DFT results

The F-F pair (F_O–F_i) in monoclinic zirconium oxide in P2_1/c (charge +1, spin 1/2, on the O site with 3 Zr at a mean 2.09 Å, about C1 symmetry) was studied in r2SCAN on HSE06 geometries, where its net spin on all the F atoms equals 0.14 electrons, its net spin on all the O atoms equals 0.90 electrons and its net spin on all the Zr atoms equals -0.03 electrons.
Within DD-PBE0 on HSE06 geometries, the Mg-F pair (Mg_Ga–F_i) in hexagonal gallium(III) nitride (charge -1, spin 1/2, about Cs symmetry) is found to have a net spin on all the F atoms of 0.08 electrons, a net spin on all the Ga atoms of -0.01 electrons, a net spin on all the Mg atoms of 0.00 electrons and a net spin on all the N atoms of 0.93 electrons.
F on O's site next to P on Si's site in HfSiO4 in I41/amd (charge +1, spin 1/2, about Cs symmetry) was studied in r2SCAN on HSE06 geometries (remark: this charge is never the stable one), where its net spin on all the F atoms equals 0.00 electrons, its net spin on all the Hf atoms equals 0.03 electrons, its net spin on all the O atoms equals 0.45 electrons, its net spin on all the P atoms equals 0.50 electrons and its net spin on all the Si atoms equals 0.02 electrons.
Within HSE, F on O's site next to Li on Ga's site in beta-Ga2O3 in C2/m (charge 0, spin 1/2, on the Ga site with 4 O at a mean 1.84 Å and the O site with 3 Ga at a mean 1.91 Å, about C1 symmetry) is found to have a net spin on all the F atoms of 0.00 electrons, a net spin on all the Ga atoms of -0.02 electrons, a net spin on all the Li atoms of 0.00 electrons and a net spin on all the O atoms of 1.02 electrons.
The Mg-F pair (Mg_In–F_i) in bixbyite indium sesquioxide (charge -1, spin 1/2, on the In site with 6 O at a mean 2.18 Å, about C1 symmetry) was studied in DD-PBE0 on HSE06 geometries (remark: a lower, rearranged state exists), where its net spin on all the F atoms equals 0.05 electrons, its net spin on all the In atoms equals -0.01 electrons, its net spin on all the Mg atoms equals 0.00 electrons and its net spin on all the O atoms equals 0.97 electrons.